crystal & symmetry & case & method & remark & result \\
\hline
Zr4C3O & Cmmm & neutral vacant O site, supercell of 32 atoms & DFT-r2SCAN & - & mean density of states in a window of roughly ±0.4 eV centred on EF 0.245 states/eV per atom \\
Ni4CoAu2In3 & Pm & - & BLYP & doubtful: it includes the strain energy of another functional's geometry & energy relative to the composition-weighted average of Ni4Au3In3 and Ni4Co3In3 in their P2/m forms 23.36 meV per atom \\
CsCNSe & Pnma & (010) face, film 15.9 angstroms in thickness & HSE12 & - & calculated minimum direct energy gap 5.044 eV \\
Zr6RuBi2 & P31m & Ta substituting for Zr (13-fold site), 1 in 18 & DFT-PBEsol & - & substitution energy E_sub 1.41 eV \\
MgLa3Al2 & P4/mmm & (110) face, film 7.9 angstroms in thickness & WC & - & vacuum work function 2.66 eV \\
Y2IrRh3Ge4 & P-4m2 & neutral vacant Y site, supercell size: 30 atoms, reference: pure elements & DFT-HSE06 & doubtful: it includes the strain energy of another functional's geometry & ΔEf 4.27 eV \\
Pd3Al & P4/mbm & Si substituting for Al, 1 in 8 & DFT-r2SCAN & - & substitution energy E_sub 0.47 eV \\
Hf2RuSi2 & P4/mbm & - & TM & - & mean density of states in a window of roughly ±0.2 eV centred on EF 0.342 states/eV per atom \\
PdNi3 & R-3m & (11-20) surface, 6.4 Å film & DFT-PBEsol & - & surface formation energy 2.23 J m⁻² \\
ZnSiO3 & Pnma & - & DD-r2SCANH & - & calculated maximum gap around the Fermi energy 7.346 eV; calculated E_LUMO − E_HOMO 7.346 eV \\
SrCuBi & P63/mmc & - & GAM & doubtful: it includes the strain energy of another functional's geometry & formation energy per atom -0.16 eV/atom \\
μ-Ta6Ni7 & - & - & DFT-HSE06 & - & calculated VBM–CBM gap 0.00 eV \\